Calculated properties

crystal & space group & case & method & remark & result \\
\hline
NbVMo2B4 (010) surface & Amm2, no. 38 & t_film = 4.7 Å & r²SCAN & - & mean nearest-neighbor separation 1.995 Å; separation of the film's two opposite outermost atomic planes 3.176 Å; shortest interatomic distance 1.709 Å \\
Nb2WTiO8 & Cmmm & (100) surface, 10.2 Å film & r²SCAN & - & mean nearest-neighbor separation 1.938 Å; separation of the film's two opposite outermost atomic planes 9.351 Å; shortest interatomic distance 1.811 Å \\
Na3SbCo2O6 (010) surface & C2/m, no. 12 & t_film = 4.5 Å & r²SCAN & doubtful: the run may have ended in a false, metastable or unconverged electronic or spin state & mean nearest-neighbor separation 2.064 Å; separation of the film's two opposite outermost atomic planes 3.459 Å \\
CoIn5 & I4/mcm & (100) surface, 10.4 Å film & GGA-PBEsol & - & mean nearest-neighbor separation 2.699 Å; separation of the film's two opposite outermost atomic planes 9.279 Å; shortest interatomic distance 2.633 Å \\
PaCl4 (protactinium(IV) chloride) & I4_1/amd, no. 141 & (001) surface, t_film = 13.1 Å & GGA-PBEsol & - & mean nearest-neighbor separation 2.637 Å; separation of the film's two opposite outermost atomic planes 12.11 Å; shortest interatomic distance 2.499 Å \\
Mg4ScZn5 (101) surface & P4/mmm, no. 123 & t_film = 12.8 Å & r²SCAN & - & mean nearest-neighbor separation 2.794 Å; separation of the film's two opposite outermost atomic planes 11.92 Å; shortest interatomic distance 2.716 Å \\
K2LiGaAs2 (110) surface & Cmce, no. 64 & t_film = 14.4 Å & HSE06 & - & mean nearest-neighbor separation 2.765 Å; separation of the film's two opposite outermost atomic planes 13.13 Å; shortest interatomic distance 2.328 Å \\
NaCl-type thorium nitride (001) surface & - & t_film = 10.2 Å & r²SCAN & - & mean nearest-neighbor separation 2.401 Å; separation of the film's two opposite outermost atomic planes 7.617 Å; shortest interatomic distance 2.314 Å \\
CeTiGe (100) surface & I4/mmm, no. 139 & t_film = 6.0 Å & GGA-PBEsol & - & mean nearest-neighbor separation 2.760 Å; separation of the film's two opposite outermost atomic planes 4.080 Å; shortest interatomic distance 2.632 Å \\
TiPt8 (100) surface & I4/mmm, no. 139 & t_film = 16.6 Å & r²SCAN & - & mean nearest-neighbor separation 2.703 Å; separation of the film's two opposite outermost atomic planes 15.16 Å; shortest interatomic distance 2.665 Å \\
SrPdRuGe2 (100) surface & I-4m2, no. 119 & t_film = 4.2 Å & r²SCAN & - & mean nearest-neighbor separation 2.548 Å; separation of the film's two opposite outermost atomic planes 2.876 Å; shortest interatomic distance 2.387 Å \\
Au5Ag (10-10) surface & P-62m, no. 189 & t_film = 17.2 Å & r²SCAN & - & mean nearest-neighbor separation 2.818 Å; separation of the film's two opposite outermost atomic planes 15.70 Å; shortest interatomic distance 2.732 Å \\
PtCuAl (110) surface & F-43m, no. 216 & t_film = 10.2 Å & r²SCAN & - & mean nearest-neighbor separation 2.473 Å; separation of the film's two opposite outermost atomic planes 8.301 Å; shortest interatomic distance 2.445 Å \\
WMoSiGe3 & Cm & (010) surface, 9.8 Å film & r²SCAN & - & mean nearest-neighbor separation 2.595 Å; separation of the film's two opposite outermost atomic planes 8.392 Å; shortest interatomic distance 2.488 Å \\
ZnAlPS & R3m & (11-20) surface, 17.2 Å film & HSE06 & - & mean nearest-neighbor separation 2.312 Å; separation of the film's two opposite outermost atomic planes 15.87 Å; shortest interatomic distance 2.227 Å \\
orthorhombic stannous selenide & Pnma, no. 62 & nanosheet, 1-layer & r²SCAN+rVV10 & - & mean nearest-neighbor separation 2.696 Å; distance between the outermost atomic planes 2.909 Å; cell length a 4.185 Å; lattice parameter b 4.463 Å \\
Ag2F5 & C2/c & (100) surface, 13.5 Å film & GGA-PBEsol & - & mean nearest-neighbor separation 2.002 Å; separation of the film's two opposite outermost atomic planes 11.88 Å; shortest interatomic distance 1.949 Å \\
GeO2 & Pna21 & (010) surface, 14.3 Å film & HSE06 & - & mean nearest-neighbor separation 1.719 Å; separation of the film's two opposite outermost atomic planes 13.61 Å; shortest interatomic distance 1.619 Å \\
CsRbIn2O2 (010) surface & Cm, no. 8 & t_film = 3.6 Å & HSE06 & - & mean nearest-neighbor separation 2.322 Å; separation of the film's two opposite outermost atomic planes 6.195 Å; shortest interatomic distance 2.110 Å \\
IrRh2Zn (100) surface & I-4m2, no. 119 & t_film = 7.6 Å & r²SCAN & - & mean nearest-neighbor separation 2.606 Å; separation of the film's two opposite outermost atomic planes 5.824 Å; shortest interatomic distance 2.568 Å \\
Au7Ag6 & R-3m & (10-11) surface, 4.6 Å film & r²SCAN & - & mean nearest-neighbor separation 2.760 Å; separation of the film's two opposite outermost atomic planes 3.729 Å; shortest interatomic distance 2.704 Å \\
CdI2-type calcium diiodide & P-3m1, no. 164 & nanosheet, 1-layer & HSE06+D3 & - & mean nearest-neighbor separation 3.148 Å; distance between the outermost atomic planes 3.526 Å; cell length a 4.517 Å \\
CaMnOS (100) surface & Cmc2_1, no. 36 & t_film = 5.6 Å & HSE06 & not the ground state & mean nearest-neighbor separation 2.123 Å; separation of the film's two opposite outermost atomic planes 4.093 Å; shortest interatomic distance 1.890 Å \\
SrRuNiSi2 (100) surface & I-4m2, no. 119 & t_film = 6.0 Å & r²SCAN & - & mean nearest-neighbor separation 2.461 Å; separation of the film's two opposite outermost atomic planes 4.649 Å; shortest interatomic distance 2.199 Å \\